DFT results

r2SCAN+rVV10 gives HgAu2SiSe4 (I222) a density of 7.80 g/cm³ and a cohesive energy of 3.22 eV/atom.

r2SCAN+D4 gives (PCl4)(Cl2)(Br3) (P1) a density of 2.50 g/cm³ and an energy above competing phases of 46 meV/atom.

r2SCAN+D4 gives SbCl3·H2O (P21/m) a density of 2.93 g/cm³.

r2SCAN predicts that Ca3PN (Pm-3m) has a density of 2.64 g/cm³, an energy above competing phases of 28 meV/atom and a cohesive energy of 4.10 eV/atom.

r2SCAN predicts that RuTeSe (Pmn21) has a density of 8.20 g/cm³, an energy above competing phases of 26 meV/atom and a cohesive energy of 4.13 eV/atom.

PBE gives LiLuF4 (I41/a) a density of 5.97 g/cm³, an energy above competing phases of -25 meV/atom and a cohesive energy of 5.43 eV/atom. As measured, it has a density of 6.19 g/cm³ (scheelite, single crystal).

r2SCAN+rVV10 gives BaCr2P2 (I4/mmm) a density of 4.98 g/cm³, an energy above competing phases of -87 meV/atom, a cohesive energy of 4.21 eV/atom and a states at Fermi level of 0.50 per eV per atom.

r2SCAN+rVV10 gives TaI3Br (Cm) a density of 6.13 g/cm³, an energy above competing phases of 12 meV/atom and a cohesive energy of 3.49 eV/atom.

r2SCAN gives BaMg(CO3)2 (R-3c) (non-spin-polarized) a density of 3.83 g/cm³ and a cohesive energy of 5.93 eV/atom. Measurements on BaMg(CO3)2 (norsethite, R32) find a density of 3.838 g/cm³ (powder, X-ray density).

r2SCAN predicts that Hg2CdO2(SeO4) (P-1) has a density of 7.35 g/cm³, an energy above competing phases of -26 meV/atom and a cohesive energy of 2.94 eV/atom.

PBE gives Co2U5Ge2N8 (I4/mmm) a density of 11.30 g/cm³, a cohesive energy of 6.45 eV/atom and a states at Fermi level of 0.91 per eV per atom.

r2SCAN+rVV10 predicts that Cs2KZn3As3 (P-6m2) has a density of 4.69 g/cm³, an energy above competing phases of 4 meV/atom and a cohesive energy of 2.43 eV/atom.

r2SCAN predicts that ThOs2 (Fd-3m) has a density of 17.86 g/cm³, a cohesive energy of 7.64 eV/atom and a states at Fermi level of 0.766 per eV per atom.

r2SCAN predicts that KTcO3 (Pm-3m) has a density of 5.23 g/cm³, an energy above competing phases of -1 meV/atom, a cohesive energy of 4.93 eV/atom and a states at Fermi level of 0.28 per eV per atom.

r2SCAN gives RbBiO3 (Pm-3m) a density of 7.43 g/cm³, an energy above competing phases of 86 meV/atom, a cohesive energy of 3.49 eV/atom and a states at Fermi level of 0.45 per eV per atom.

r2SCAN gives CoAsTe (Pmn21) a density of 7.85 g/cm³, an energy above competing phases of 15 meV/atom, a cohesive energy of 3.50 eV/atom and a states at Fermi level of 0.16 per eV per atom.

r2SCAN+rVV10 gives Zr5Sb3 (P63/mcm) (non-spin-polarized) a density of 7.63 g/cm³, a cohesive energy of 5.58 eV/atom and a states at Fermi level of 1.125 per eV per atom.

r2SCAN+rVV10 gives La3TiSb5 (P63/mcm) a density of 7.16 g/cm³, an energy above competing phases of -18 meV/atom, a cohesive energy of 4.69 eV/atom and a states at Fermi level of 0.31 per eV per atom.

r2SCAN predicts that EuOs2Ge2 (I4/mmm) has a density of 12.20 g/cm³, an energy above competing phases of 26 meV/atom, a cohesive energy of 5.57 eV/atom and a states at Fermi level of 0.87 per eV per atom.

r2SCAN predicts that ZrNb4O8 (P63/mmc) has a density of 6.19 g/cm³ and a cohesive energy of 6.97 eV/atom.

r2SCAN predicts that Li6MgPb2 (P3m1) has a density of 4.63 g/cm³, an energy above competing phases of -4 meV/atom, a cohesive energy of 2.23 eV/atom and a states at Fermi level of 0.13 per eV per atom.

r2SCAN+rVV10 gives wurtzite CdS (P63mc) a density of 4.79 g/cm³, an energy above competing phases of -395 meV/atom and a cohesive energy of 2.99 eV/atom. In the lab, CdS (P63mc) shows a density of 4.82 g/cm³ (300 K) and a cohesive energy of 128 kcal/mol, or 2.78 eV per atom.

r2SCAN predicts that Y2BeO4 (Pnma) has a density of 4.58 g/cm³, an energy above competing phases of 29 meV/atom and a cohesive energy of 6.93 eV/atom.

r2SCAN+D4 gives Li3MoBr6 (R3m) a density of 3.86 g/cm³ and an energy above competing phases of 61 meV/atom.